r²SCAN+rVV10 with HSE06 band edges run on tetragonal Ba4In2Te2Se5 [P4/mbm], F_Se center, 2a site at (0, 0, 0) finished: number of unpaired electrons in the +1 charge state = 0.00, number of unpaired electrons in the 0 charge state = 1, number of unpaired electrons in the -1 charge state = 0.00
r2SCAN run on orthorhombic BaUO4 (barium uranate) [Pbcm], (001) surface plane, outermost layer a half-occupied layer of BaO, subsurface O, from the bulk band edges finished: EA = 2.19 eV
r²SCAN+rVV10 with HSE06 band edges run on tetragonal AgMg2InSe4 [I-42m], H_i center finished: emission FWHM at 300 K for hole capture in charge state -1 = 0.46 eV
r2SCAN run on bixbyite indium(III) oxide, Al_In center finished: transition level ε(+/0) measured from the VBM = -0.19 eV